According to GGA-PBE, Fe2Ni (space group P-3m1, no. 164) (+1% biaxial strain in the (0001) plane) has a strain normal to the (0001) plane of -0.573 %.
At the PBE+D3(BJ) level, Sb2Se2Te (space group R3m, no. 160) (-1% biaxial strain in the (0001) plane) shows a strain normal to the (0001) plane of 1.093 %.
At the rev-vdW-DF2 level, TiMoTe4 (space group P-6m2, no. 187) (-1.5% biaxial strain in the (0001) plane) shows a strain normal to the (0001) plane of 1.492 %.
According to GGA-PBE, Au2AlPbO4 (space group P-6m2, no. 187) (+1% biaxial strain in the (0001) plane) has a strain normal to the (0001) plane of -0.558 %.
According to rev-vdW-DF2, GeSc4Te7 (space group P-3m1) (+1.6% biaxial strain in the (0001) plane) has a strain normal to the (0001) plane of -1.003 %.
At the GGA-PBE level, Na2TaNbO6 (space group R3) (+1.5% biaxial strain in the (0001) plane) shows a strain normal to the (0001) plane of -0.797 %.
According to GGA-PBE, SnSi5 (space group P3m1, no. 156) (+1% biaxial strain in the (0001) plane) has a strain normal to the (0001) plane of -0.399 %.
According to PBE+D3(BJ), ordered W0.5Mo0.5SSe (space group P-6m2, no. 187) (+2% biaxial strain in the (0001) plane) has a strain normal to the (0001) plane of -0.691 %.
At the LDA level, ordered Mg0.5Zn0.5O (space group P3m1, no. 156) (+0.5% biaxial strain in the (0001) plane) shows a strain normal to the (0001) plane of -0.623 %.
According to GGA-PBE, CaBi2SnO6 (space group R-3) (-0.75% biaxial strain in the (0001) plane) has a strain normal to the (0001) plane of 0.331 %.
At the GGA-PBEsol level, In2SbBi (space group R3m, no. 160) (+0.8% biaxial strain in the (0001) plane) shows a strain normal to the (0001) plane of -0.570 %.
According to GGA-PBEsol, MoSnSi (space group P3212) (-1% biaxial strain in the (0001) plane) has a strain normal to the (0001) plane of 0.656 %.
At the GGA-PBEsol level, SnSi3C4 (space group P3m1) (+3% biaxial strain in the (0001) plane) shows a strain normal to the (0001) plane of -0.750 %.
At the GGA-PBE level, RuCo2Ni2Si10 (space group R-3m, no. 166) (+2% biaxial strain in the (0001) plane) shows a strain normal to the (0001) plane of -1.477 %.
At the GGA-PBEsol level, LaNi2Si3 (space group P6/mmm, no. 191) (+2.4% biaxial strain in the (0001) plane) shows a strain normal to the (0001) plane of -1.640 %.
According to GGA-PBEsol, Mo6Co7 (space group R-3m) (+0.8% biaxial strain in the (0001) plane) has a strain normal to the (0001) plane of -0.486 %.
At the GGA-PBEsol level, MnFe2Ni9 (space group P-3m1, no. 164) (-0.75% biaxial strain in the (0001) plane) shows a strain normal to the (0001) plane of 0.425 %.
According to PBE+D3(BJ), Mo3ReS4Se4 (space group P3m1) (-0.75% biaxial strain in the (0001) plane) has a strain normal to the (0001) plane of 0.294 %.
According to GGA-PBE, wurtzite gallium(III) phosphide (space group P63mc, no. 186) (+1.5% biaxial strain in the (0001) plane) has a strain normal to the (0001) plane of -0.499 %.
At the GGA-PBEsol level, BaB2ZrO6 (space group R-3, no. 148) (+1% biaxial strain in the (0001) plane) shows a strain normal to the (0001) plane of -1.512 %.
According to LDA, ordered Hf0.4Zr0.2Ti0.4N (space group R3m, no. 160) (+0.75% biaxial strain in the (0001) plane) has a strain normal to the (0001) plane of -0.606 %.
At the GGA-PBE level, ordered Ba0.5Ca0.5F2 (space group R-3m, no. 166) (+2% biaxial strain in the (0001) plane) shows a strain normal to the (0001) plane of -1.710 %.
According to GGA-PBEsol, Zr2Ti2VN5 (space group R-3m, no. 166) (+0.8% biaxial strain in the (0001) plane) has a strain normal to the (0001) plane of -0.692 %.
According to GGA-PBE, wurtzite InAs (space group P63mc) (-4.5% biaxial strain in the (0001) plane) has a strain normal to the (0001) plane of 2.520 %.
According to GGA-PBEsol, Mg3P2 (space group P-3m1) (+1% biaxial strain in the (0001) plane) has a strain normal to the (0001) plane of -0.645 %.
At the GGA-PBE level, NiCo2SiGe (space group P-6m2, no. 187) (+3% biaxial strain in the (0001) plane) shows a strain normal to the (0001) plane of -1.671 %.
At the GGA-PBE level, B2NP (space group R3m) (+0.75% biaxial strain in the (0001) plane) shows a strain normal to the (0001) plane of -0.175 %.
According to GGA-PBE, ordered Ba0.5Sr0.5TiO3 (space group R3m, no. 160) (-3% biaxial strain in the (0001) plane) has a strain normal to the (0001) plane of 1.323 %.
At the PBE+D3(BJ) level, Sb2SSeTe (space group R3m, no. 160) (-0.75% biaxial strain in the (0001) plane) shows a strain normal to the (0001) plane of 0.791 %.
At the rev-vdW-DF2 level, Mo3VTe8 (space group P-6m2) (+3% biaxial strain in the (0001) plane) shows a strain normal to the (0001) plane of -1.935 %.
At the rev-vdW-DF2 level, ordered TiS1.5Se0.5 (space group P3m1, no. 156) (-1.5% biaxial strain in the (0001) plane) shows a strain normal to the (0001) plane of 0.917 %.
At the GGA-PBE level, Mo3RuNi2Si3 (space group P3m1, no. 156) (+0.5% biaxial strain in the (0001) plane) shows a strain normal to the (0001) plane of -0.431 %.